{"formula": "α-cristobalite SiO2(101) with 4.9 Cl per nm²", "case": "O atom (in O3; bonded to O, and to Cl of the surface) of reacted O3 (turned into ClO3 (with Cl from the slab, on Si)), coverage 0.61 per nm²", "xc": "PBEsol ΔSCF on r2SCAN+rVV10 geometries", "remark": "its lab check passed, but had no case like this; other products may be lower; less sure, as electrons probably drifted into a level that the hole pulls down", "O 1s binding energy (referenced to the vacuum level of the adsorbate-free surface, calibrated to one measured line) [eV]": 541.19, "ΔBE(O 1s) vs. the substrate peak [eV]": 2.79}
{"formula": "clean (10-10) surface of wurtzite ZnO", "case": "surface O atom (bonded to 2 Zn, and to Si of the adsorbate; 0.1 Å below the adsorbate-free surface's top heavy atom) beside the adsorbed product of the step SiCl3* → SiCl2* + Cl* (earlier: Si2Cl6 dissociates at its bond to SiCl3; SiCl3 = trichlorosilyl), surface coverage 0.75 nm⁻²", "xc": "r2SCAN ΔSCF on r2SCAN+rVV10 geometries", "remark": "its lab check passed, but had no case like this; the product may have lower forms", "O 1s binding energy (referenced to the vacuum level of the adsorbate-free surface, calibrated to one measured line) [eV]": 536.79, "ΔBE(O 1s) vs. the substrate peak [eV]": 1.32, "O 1s BE shift from the substrate line (initial-state part only) [eV]": 0.70, "final-state term of ΔE_B(O 1s) relative to the substrate peak [eV]": 0.62}
{"formula": "bare (001) surface of monoclinic HfO2", "case": "O atom (in CHO2; bonded to C, and to Hf of the surface; one of 2 alike) of reacted HCOOH (split into CHO2 (on Hf) and H (on O)), surface coverage 0.95 nm⁻²", "xc": "PBEsol ΔSCF on r2SCAN+rVV10 geometries", "remark": "its lab check passed, but had no case like this; the surface is metastable, as it has a lower form; other products may be lower", "O 1s binding energy (referenced to the vacuum level of the adsorbate-free surface, calibrated to one measured line) [eV]": 538.34, "ΔBE(O 1s) vs. the substrate peak [eV]": 2.15}
{"formula": "amorphous Si2N2O surface with NH2, OH and NH densities of 1.7, 3.4 and 3.4 nm⁻², respectively", "case": "O atom (in C2HF3O2; bonded to C, and to Si of the surface) of reacted CF3COOH (inserted into a surface Si-N bond), surface coverage 0.85 nm⁻²", "xc": "r2SCAN ΔSCF on r2SCAN+rVV10 geometries", "remark": "its lab check passed, but had no case like this; one small patch, and a learned potential made the glass; the surface is metastable, as it has a lower form; other products may be lower", "O 1s binding energy (referenced to the vacuum level of the adsorbate-free surface, calibrated to one measured line) [eV]": 537.54, "ΔBE(O 1s) vs. the substrate peak [eV]": 1.19, "O 1s BE shift from the substrate line (initial-state part only) [eV]": 0.83, "final-state term of ΔE_B(O 1s) relative to the substrate peak [eV]": 0.36}
{"formula": "hydroxylated (001) surface of anatase TiO2 with 4.7 terminal OH groups per nm²", "case": "surface O atom (bonded to 2 Ti, and to Ti of the adsorbate; 1.0 Å below the adsorbate-free surface's top heavy atom) beside the adsorbed product of the step O-H* + TiCl4 → O-TiCl3* + HCl, surface coverage 0.78 nm⁻²", "xc": "HSE06 ΔSCF on r2SCAN+rVV10 geometries", "remark": "its lab check passed, but had no case like this; the real surface's full reconstruction is left out; the product may have lower forms", "O 1s binding energy (referenced to the vacuum level of the adsorbate-free surface, calibrated to one measured line) [eV]": 536.02, "ΔBE(O 1s) vs. the substrate peak [eV]": 0.26}
{"formula": "α-Al2O3 (0001) (hydroxylated, bridging OH: 15.3 nm⁻²)", "case": "O atom (in Cl3HOW; bonded to H and W; accepting an H bond from O) of the adsorbed product of the step O-WCl4* + H2O → O-WCl3(OH)* + HCl (earlier: WCl5 binds at O-H and loses Cl as HCl), surface coverage 0.73 nm⁻²", "xc": "HSE06 ΔSCF on r2SCAN+rVV10 geometries", "remark": "its lab check passed, but had no case like this; the product may have lower forms", "O 1s binding energy (referenced to the vacuum level of the adsorbate-free surface, calibrated to one measured line) [eV]": 535.52, "ΔBE(O 1s) vs. the substrate peak [eV]": 1.36}
{"formula": "hydroxylated monoclinic ZrO2(001), with 7.5 bridging OH per nm²", "case": "surface O atom (bonded to H and 2 Zr; donating an H bond to O; 0.2 Å below the adsorbate-free surface's top heavy atom) beside the adsorbed product of the step O-HfCl3* + H2O → O-HfCl2(OH)* + HCl (earlier: HfCl4 binds at O-H and loses Cl as HCl), coverage 0.93 per nm²", "xc": "r2SCAN ΔSCF on r2SCAN+rVV10 geometries", "remark": "its lab check passed, but had no case like this; the product may have lower forms", "O 1s binding energy (referenced to the vacuum level of the adsorbate-free surface, calibrated to one measured line) [eV]": 536.08, "ΔBE(O 1s) vs. the substrate peak [eV]": 1.06, "O 1s BE shift from the substrate line (initial-state part only) [eV]": 0.17, "final-state term of ΔE_B(O 1s) relative to the substrate peak [eV]": 0.89}
{"formula": "TiN(001)/HfO2(010)/TiN(001) heterostructure with HfO2 in the monoclinic phase", "case": "O atom (bonded to 1 Si at 1.68 Å, 2 Hf at 2.18 to 2.26 Å and 1 Ti at 2.34 Å; bonded to the added Si; 2.3 Å into the monoclinic HfO2(010) from the electrode's outer plane) at Si on Hf's site (3.1 Å into the monoclinic HfO2(010) from the electrode's outer plane) in a stack", "xc": "LAK ΔSCF on r2SCAN geometries", "remark": "atoms' shifts narrowly missed their lab check; one small model of the interface; the stack has a lower, rebuilt form; includes a wider rearrangement of the stack; the oxide's binding energies are probably too high", "O 1s core-electron binding energy (CEBE) from the Fermi level, with one-line calibration to experiment [eV]": 532.90}
{"formula": "TiN(111) with a complete NH monolayer at the would-be N positions", "case": "O atom (in C9H21O3Ti; bonded to C and Ti; accepting an H bond from N; one of 3 alike) of the adsorbed product of the step N-H* + Ti(OiPr)4 → N-Ti(OiPr)3* + iPrOH, surface coverage 1.08 nm⁻²", "xc": "r2SCAN ΔSCF on r2SCAN+rVV10 geometries", "remark": "its lab check passed, but had no case like this; an idealized termination; the product may have lower forms; the hole is probably overscreened in this small cell", "E_B(O 1s) (E_F = 0, calibrated to one experimental line) [eV]": 532.06}
{"formula": "bare hexagonal La2O3(0001) surface", "case": "O atom (in OH; bonded to H, and to 2 La of the surface; accepting an H bond from O) of reacted H2O2 (split into 2 × OH (on La)), surface coverage 0.83 nm⁻²", "xc": "PBEsol ΔSCF on r2SCAN+rVV10 geometries", "remark": "its lab check passed, but had no case like this; other products may be lower; a little less sure, as it converged slowly", "O 1s binding energy (referenced to the vacuum level of the adsorbate-free surface, calibrated to one measured line) [eV]": 535.26}
{"formula": "a-Si3N4 with 4.3 F/nm² and 4.3 NH/nm²", "case": "O atom (in O2; bonded to O, and to Si of the surface) of reacted O3 (split into O (on N) and O2 (on Si)), surface coverage 0.86 nm⁻²", "xc": "r2SCAN ΔSCF on r2SCAN+rVV10 geometries", "remark": "its lab check passed, but had no case like this; one small patch, and a learned potential made the glass; the surface is metastable, as it has a lower form; other products may be lower", "O 1s binding energy (referenced to the vacuum level of the adsorbate-free surface, calibrated to one measured line) [eV]": 537.94}
{"formula": "bare AlN (10-10) substrate", "case": "O atom (in C12H10Co2O6; bonded to C; 2.8 Å above the adsorbate-free surface's top heavy atom) of reacted dicobalt hexacarbonyl tert-butylacetylene (rearranged), surface coverage 0.59 nm⁻²", "xc": "PBEsol ΔSCF on r2SCAN+rVV10 geometries", "remark": "its lab check passed, but had no case like this; other products may be lower; less sure, as electrons probably drifted into a level that the hole pulls down", "O 1s binding energy (referenced to the vacuum level of the adsorbate-free surface, calibrated to one measured line) [eV]": 538.21}
{"formula": "pristine palladium (111) substrate", "case": "O atom (in CO; bonded to C) of reacted Mo(CO)6 (split into C5MoO5 (on Pd) and CO (on Pd)), surface coverage 0.95 nm⁻²", "xc": "RPBE ΔSCF on r2SCAN+rVV10 geometries", "remark": "its lab check passed, but had no case like this; other products may be lower", "E_B(O 1s) (E_F = 0, calibrated to one experimental line) [eV]": 530.76}
{"formula": "bare Rh(111)", "case": "O atom (bonded to C; O-C 1.18 Å; one of 4 alike) of intact adsorbed dicobalt hexacarbonyl tert-butylacetylene, coverage 1.01 per nm²", "xc": "RPBE ΔSCF on r2SCAN+rVV10 geometries", "remark": "its lab check passed, but had no case like this; partly dissociated, with a bond stretched by over 18%; at best metastable, as a reacted form is lower", "E_B(O 1s) (E_F = 0, calibrated to one experimental line) [eV]": 530.89}
{"formula": "hydroxylated bixbyite In2O3(111) surface with 3.4 bridging OH groups per nm²", "case": "surface O atom (bonded to In, and to Si of the adsorbate; accepting an H bond from O; 0.6 Å above the adsorbate-free surface's top heavy atom) beside reacted SiMe3Cl (split into C3H9Si (on O) and Cl (on In)), surface coverage 0.56 nm⁻²", "xc": "PBEsol ΔSCF on r2SCAN+rVV10 geometries", "remark": "its lab check passed, but had no case like this; other products may be lower", "O 1s binding energy (referenced to the vacuum level of the adsorbate-free surface, calibrated to one measured line) [eV]": 534.26, "ΔBE(O 1s) vs. the substrate peak [eV]": 0.21}
{"formula": "clean β-Ga2O3(010) slab", "case": "surface O atom (bonded to 2 Ga, and to B of the adsorbate; 0.9 Å above the adsorbate-free surface's top heavy atom) beside reacted B2H6 (split into B2H5 (on O) and H (on Ga)), surface coverage 0.73 nm⁻²", "xc": "HSE06 ΔSCF on r2SCAN+rVV10 geometries", "remark": "its lab check passed, but had no case like this; the surface is metastable, as it has a lower form; other products may be lower", "O 1s binding energy (referenced to the vacuum level of the adsorbate-free surface, calibrated to one measured line) [eV]": 537.87, "ΔBE(O 1s) vs. the substrate peak [eV]": 1.58}